{"compound": "Pca2₁ ZrO2 with 3.12% Ba on cation sites, compensated by vacancies on 1.56% of O sites", "system": "(111) film, -2% biaxial strain, one Zr31BaO63 SQS", "method": "r²SCAN+rVV10", "remark": "not checked against measurements", "lattice constant a [Å]": 5.245, "lattice constant b [Å]": 5.025, "lattice constant c [Å]": 5.070}
{"compound": "gaseous FeOCl2", "system": "name: dichlorooxoiron", "method": "ωB97M-V//ωB97X-D3(BJ)", "remark": "not checked against measurements; spin-contaminated", "vertical ionization energy [eV]": 11.00, "anion vertical detachment energy [eV]": 4.55}
{"compound": "clean W(110)", "system": "reaction Mo(CO)6 → Mo(CO)5* + CO* at a full inhibitor layer of 1-hexyne (bound by BuCCH → C6H9* + ½ H2; 5.4 per nm²), less one molecule per cell,, 10 Pa gas pressure, 1.48 nm² cell", "method": "transition-state theory on r²SCAN+rVV10", "remark": "not checked against measurements; a structure isn't fully relaxed; an upper limit; from a constrained structure, not a true saddle; its electronic state is in doubt; other bonds change too; the final products' energy is unknown; the top may be a constrained point on the way into the layer; the true top may be higher; with estimated vibrations", "log10 of the net rate per site in s⁻¹, ignoring competing reactions (150 °C)": -18.9, "log10 of the net rate per site in s⁻¹, ignoring competing reactions (250 °C)": -15.8, "log10 of the net rate per site in s⁻¹, ignoring competing reactions (350 °C)": -13.7}
{"compound": "gas-phase EI fragmentation pathway NHCl + e⁻ → NH + Cl⁺ + 2e⁻", "method": "PBE0-D3(BJ)//ωB97X-D3(BJ)", "remark": "not checked against measurements", "thermochemical threshold energy at 0 K [eV]": 15.72}